Simulation summary

According to r2SCAN on HSE06 geometries, the H interstitial paired with Ga at the Al position in wurtzite AlN (P6₃mc) (charge 0, spin 1/2, about Cs symmetry, nucleus: Al with 4 N at 1.88 to 1.90 Å, 3.97 Å from the atom with the most spin, mean of 2 alike) (remark: this charge is never the stable one) has a quadrupole coupling constant CQ(²⁷Al) of 1.76 MHz and an atomic spin population (Voronoi partitioning) of 0.011 electrons.

According to r2SCAN molecular dynamics, one impact of a neutral 25 eV Ar atom on mixed H/F-terminated Si(111) obtained by exchanging 5.2 H per nm² for F on the fully H-capped top Si atoms (incident along the normal, on a line that passes 1.28 Å from F 1.6 Å above the top and 1.25 Å from Si 0.1 Å below the top, slab at 0 K) (remark: one trajectory, not a mean) has a maximum depth d_max of Ar below the topmost host atom (negative above it) of 2.25 Å, a shortest distance reached between the projectile and any fluorine atom of 1.76 Å, a shortest distance reached between the projectile and any hydrogen atom of 2.59 Å, a shortest distance reached between the projectile and any silicon atom of 2.03 Å, a maximum recoil energy Er,max of Si slab atoms of 1.22 eV and a maximum recoil energy Er,max of F slab atoms of 5.59 eV.

According to HSE06 on r2SCAN geometries, an O atom (bonded to 1 In and 2 Ga; 3.07 Å from the defect) at an O vacancy with two H 4.2 and 7.2 Å away (charge +2; as one H on metal and a hydroxyl; the missing O was bonded to 3 Ga; the metals nearest to the vacant site are Ga at 1.9 Å, Ga at 2.2 Å, Ga at 2.3 Å, Ga at 3.0 Å and Ga at 3.0 Å) in amorphous In-Ga oxide (In:Ga = 1:5) (remark: such values missed their lab check; a learned potential made the glass) has a ¹⁷O quadrupolar coupling constant C_Q of 5.82 MHz.

According to r2SCAN ΔSCF on r2SCAN+rVV10 geometries, a C atom (in C2H6In; bonded to 3 H and In; C-In 2.14 Å) of the adsorbed product of the step O-H* + InMe3 → O-InMe2* + CH4 on non-crystalline Al₂O₃ carrying 7.2 OH per nm² of surface (coverage 0.90 per nm²) (remark: its lab check passed, but had no case like this; one small patch, and a learned potential made the glass; the surface is metastable, as it has a lower form; the product may have lower forms) has an EB(C 1s) (adsorbate-free surface E_vac = 0, calibrated to one experimental line) of 288.82 eV.

At the r²SCAN level, an ordered alloy with Bi substituting for 1 of 8 As atoms in GaAs (F4̄3m) (neutral Ga8As7Bi cell of symmetry F-43m, in shear on (111) along [11-2], other stresses relaxed) shows a d(Ga–Bi) of the most stretched bond at shear strain γ = 17.5% of 2.658 Å, a d(Ga–Bi) of the most stretched bond at shear strain γ = 21% of 2.674 Å, a d(Ga–Bi) of the most stretched bond at shear strain γ = 24.5% of 2.688 Å, a d(Ga–Bi) of the most stretched bond at shear strain γ = 28% of 2.707 Å, a d(Ga–Bi) of the most stretched bond at shear strain γ = 31.5% of 2.734 Å and a d(Ga–Bi) of the most stretched bond at shear strain γ = 35% of 2.768 Å.

At the ωB97M-V//ωB97X-D3(BJ) level, the gas-phase reaction Mo(N(CH₃)₂)4 + N₂H₄ → Mo(N(CH₃)₂)3(NH₂NH) + HN(CH₃)₂ (remark: this method missed its lab check on transition metals' reaction enthalpies) shows an enthalpy of reaction at 298 K of -2.3 kJ/mol, a Gibbs free energy of reaction at 100 °C and 1 bar of -5.7 kJ/mol, a Gibbs free energy of reaction at 200 °C and 1 bar of -7.4 kJ/mol, a Gibbs free energy of reaction at 300 °C and 1 bar of -9.2 kJ/mol and a Gibbs free energy of reaction at 400 °C and 1 bar of -11.1 kJ/mol.

At the ωB97M-V/SMD//B3LYP-D4 level, S(O)₂(OH)(OOH) + SiH(OH)(GeH₃)₂ → H₂SO₄ + SiH(OH)(GeH₃)(OGeH₃) (in water) (undissociated molecules at 1 mol/L in pure water, no explicit solvent) (remark: checked against only a few measurements) shows a ΔrG(25 °C) of -477.8 kJ/mol and a ΔE_rxn (electronic) of -481.6 kJ/mol.

According to RPBE//r2SCAN+rVV10, the reaction HF(g) → F(surface) + 1/2 H2(g) on initially bare cubic TaN(100), after adsorbing 5.2 F per nm² (0.77 nm² cell) (remark: not checked against measurements; r2SCAN+rVV10's magnetism here may be an artefact; the starting surface has a lower form) has a mean energy of reaction for building up this coverage from zero of -1.56 eV.

According to harmonic transition-state theory on optB88-vdW//rev-vdW-DF2, the surface reaction Al(CH₃)₂ClF* + RuF₄* ⟶ Ru(CH₃)F₄* + Al(CH₃)ClF* on the Al/Ru-terminated RuAl(110) slab (remark: the same calculation in rev-vdW-DF2 missed its lab check on barriers; only an estimate, as no saddle converged; further bonds break past the saddle) has a log10(k_rev/s⁻¹) at 300 °C, per site at unit coverages of 1.2.

According to RPBE//r2SCAN+rVV10, the ligand transfer F* + TiCl4 → Cl* + TiFCl3, which hands Cl to a top In atom (originally bonded to 6 F; already with 2 Cl in place of as many F) on InF₃(011̄2) surface (1.17 nm² cell) (remark: not checked against measurements) has an E_ads of the reactant prior to reaction (more negative = stronger binding) of 0.09 eV.

According to rev-vdW-DF2 with spin-orbit coupling, an untwisted (0°) bilayer of CdCl₂ atop HfSe₂ with the stacking sequence AbC AbC (sites lettered from the bottom, anions in capitals, strained to a common lattice) (remark: not checked against measurements) has a valence band maximum at the Γ point with respect to the top-surface vacuum level of -5.505 eV, a projected weight of the highest-energy valence band state on layer 1 from the bottom of 100 %, a projected weight of the highest-energy valence band state on layer 2 from the bottom of 0.00 %, a CB edge position (M point) vs. top vacuum level of -5.093 eV, a wavefunction weight on layer 1 from the bottom at the conduction band edge Ec of 99 % and a wavefunction weight on layer 2 from the bottom at the conduction band edge Ec of 1 %.

At the r²SCAN level, antipolar orthorhombic (Pbca) Hf₀.₅Zr₀.₅O₂ doped with 6.25 cat.% Sr, charge-compensated by oxygen vacancies on 3.12% of the O sites (clamped to the polar phase's (111) plane at -2% biaxial strain, in its own lowest orientation, one quasi-random Hf15Zr15Sr2O62 cell) (remark: not checked against measurements) shows a calculated band gap (counting any defect levels) of 4.5 eV.

At the optB88-vdW//rev-vdW-DF2 level, the reaction HI* → H* + I* on Si-terminated IrSi(011) (axes b < a < c) precovered with 8.9 I per nm² (1.57 nm² cell) (remark: not checked against measurements; the layer rearranges into a higher form than its reference, and a lower one may exist) shows an energy change of the surface reaction, each species adsorbed on its own of 0.19 eV.

At the rev-vdW-DF2 level, CH3 adsorbed on Ru(10-15) precovered with 1.8 acac per nm² (1.69 nm² cell, acac: acetylacetonate) shows a net Bader charge of the adsorbate of -0.27 e, a ΔWF on adsorption of 0.32 eV and a highest unscaled harmonic adsorbate frequency ω_max of 2988 cm⁻¹.

At the rev-vdW-DF2 level, CH3CHCHC adsorbed on Al/Cu-terminated θ-CuAl2(101) shows a net Bader charge of the adsorbate of -2.00 e, a work function change upon adsorption at one adsorbate per 1.41 nm² of -0.21 eV and a highest unscaled harmonic adsorbate frequency ω_max of 3004 cm⁻¹.

At the HSE06-D3(BJ)//r2SCAN+rVV10 level, the etch step (*O)3Si(CH3) + HF(g) + HF(g) → (*O)2SiF(CH3) + *OH + HF(g) (HF breaking the Si-O back bond, with a second HF as the proton's relay) on α-cristobalite SiO₂(101) surface with 4.9 Si-CH₃ groups per nm² (1.63 nm² cell) (remark: not checked against measurements) shows a combined adsorption energy E_ads of both molecules in the pre-reaction complex (negative if favourable) of -0.86 eV, a net energy change from isolated reactants to isolated products of 0.62 eV, an overall reaction energy at the best site identified (reactants and products both separated) of -0.35 eV and an energy of reaction from infinitely separated reactants to surface-bound products prior to desorption of 0.45 eV.